Simulation summary

Formula	System	Theory	Remark	Result
a-In–Ga–Zn–O with cation ratio In:Ga:Zn = 1:1:4	In atom (bonded to 6 O at 2.10 to 2.37 Å), quenched, defect-free, sample ID 6	r²SCAN	such values missed their lab check, which had only other elements; a learned potential made the glass	quadrupole coupling C_Q of ¹¹⁵In 166 MHz; field-gradient asymmetry η 0.76
a-In-Zn-O (cation ratio In:Zn = 1:5)	In atom (bonded to 5 O; 3.95 Å from the defect) at an O vacancy (charge 0; the missing O was bonded to 1 In and 3 Zn; nearest metals Zn at 1.5 Å, Zn at 2.0 Å, Zn at 2.4 Å, In at 2.5 Å and Zn at 3.1 Å)	HSE06 on r²SCAN geometries	such values missed their lab check, which had only other elements; a learned potential made the glass	quadrupole coupling C_Q of ¹¹⁵In -152 MHz
amorphous In-Ga-Zn oxide (In:Ga:Zn = 2:3:1)	In atom (bonded to 6 O; 2.78 Å from the defect) at interstitial H (charge -1; as H on metal; nearest metals Zn at 1.7 Å, Zn at 2.0 Å, In at 2.4 Å, In at 2.8 Å and Ga at 3.6 Å)	LAK on r²SCAN geometries	such values missed their lab check, which had only other elements; a learned potential made the glass; usually not the lowest form at this charge; includes a lasting rearrangement of the glass	quadrupole coupling C_Q of ¹¹⁵In 254 MHz
a-In–Ga–Zn–O with cation ratio In:Ga:Zn = 10:1:1	In atom (bonded to 6 O; 3.81 Å from the defect) at an O vacancy (charge +2; the missing O was bonded to 2 In and 2 Zn; nearest metals Zn at 2.2 Å, In at 2.3 Å, In at 2.5 Å, Zn at 2.5 Å and In at 3.4 Å)	LAK on r²SCAN geometries	such values missed their lab check, which had only other elements; a learned potential made the glass; the sign means little, as η is near 1	quadrupole coupling C_Q of ¹¹⁵In -199 MHz
a-In-Zn-O (cation ratio In:Zn = 5:1)	In atom (neighbours O at 2.14, 2.15, 2.16 and 2.26 Å; H at 1.79 Å; nearest metal Zn at 3.04 Å; 1.79 Å from the defect) at an O vacancy holding one H (charge +1; as H on metal; the missing O was bonded to 4 In; nearest metals In at 2.0 Å, In at 2.4 Å, In at 2.4 Å, In at 2.9 Å and In at 3.4 Å)	LAK on r²SCAN geometries	such values missed their lab check, which had only other elements; a learned potential made the glass	quadrupole coupling C_Q of ¹¹⁵In -317 MHz; field-gradient asymmetry η 0.66
amorphous In-Ga-Zn oxide (In:Ga:Zn = 1:2:1)	In atom (neighbours O at 2.14, 2.15, 2.19 and 2.25 Å; H at 1.76 Å; nearest metal Ga at 3.22 Å; 1.76 Å from the defect) at an O vacancy holding one H (charge -1; as H on metal; the missing O was bonded to 1 In, 1 Ga and 1 Zn; nearest metals Zn at 1.7 Å, Ga at 1.9 Å, In at 2.6 Å, Ga at 3.0 Å and Ga at 3.4 Å)	LAK on r²SCAN geometries	such values missed their lab check, which had only other elements; a learned potential made the glass; it may ionize in a larger cell; metals trap two of the electrons, and in HSE06 such forms are almost never as stable as charge +1	quadrupole coupling C_Q of ¹¹⁵In -328 MHz; field-gradient asymmetry η 0.48
amorphous In-Ga oxide (In:Ga = 2:1)	In atom (bonded to 5 O and 1 H; to 6 O without the defect; 2.07 Å from the defect) at an O vacancy holding one H (charge -1; as H on metal; the missing O was bonded to 4 In; nearest metals In at 2.1 Å, In at 2.2 Å, In at 2.3 Å, In at 2.4 Å and Ga at 2.7 Å)	LAK on r²SCAN geometries	such values missed their lab check, which had only other elements; a learned potential made the glass; it may ionize in a larger cell; metals trap two of the electrons, and in HSE06 such forms are almost never as stable as charge +1; the sign means little, as η is near 1	quadrupole coupling C_Q of ¹¹⁵In 251 MHz
amorphous In-Zn oxide (In:Zn = 2:1)	In atom (bonded to 5 O at 2.13 to 2.28 Å), defect-free, quenched sample 6	HSE06 on r²SCAN geometries	such values missed their lab check, which had only other elements; a learned potential made the glass	quadrupole coupling C_Q of ¹¹⁵In 115 MHz
a-In-Ga-O (cation ratio In:Ga = 1:2)	In atom (bonded to 5 O; 3.60 Å from the defect) at an O vacancy holding one H (charge +1; as H on metal; the missing O was bonded to 3 Ga; nearest metals Ga at 1.7 Å, Ga at 1.9 Å, Ga at 2.2 Å, In at 3.2 Å and Ga at 3.7 Å)	r²SCAN	such values missed their lab check, which had only other elements; a learned potential made the glass; includes a lasting rearrangement of the glass	quadrupole coupling C_Q of ¹¹⁵In 304 MHz; field-gradient asymmetry η 0.80
a-In-Ga-O (cation ratio In:Ga = 3:1)	In atom (bonded to 6 O; 3.74 Å from the defect) at interstitial H (charge +1; as a hydroxyl; nearest metals Ga at 2.2 Å, In at 2.6 Å, In at 3.0 Å, Ga at 3.1 Å and In at 3.2 Å)	r²SCAN	such values missed their lab check, which had only other elements; a learned potential made the glass	quadrupole coupling C_Q of ¹¹⁵In 211 MHz; field-gradient asymmetry η 0.51
amorphous In-Zn oxide (In:Zn = 1:2)	In atom (bonded to 5 O; to 6 O without the defect; 3.26 Å from the defect) at interstitial H (charge +1; as a hydroxyl; nearest metals Zn at 2.3 Å, In at 2.7 Å, Zn at 2.8 Å, In at 2.9 Å and Zn at 3.0 Å)	r²SCAN	such values missed their lab check, which had only other elements; a learned potential made the glass; includes a lasting rearrangement of the glass	quadrupole coupling C_Q of ¹¹⁵In 178 MHz; field-gradient asymmetry η 0.75
amorphous InGaZnO4 (cooled at 3 K/ps)	In atom (bonded to 6 O at 2.06 to 2.39 Å), defect-free, quenched sample 6	r²SCAN	such values missed their lab check, which had only other elements; a learned potential made the glass	quadrupole coupling C_Q of ¹¹⁵In 238 MHz; field-gradient asymmetry η 0.69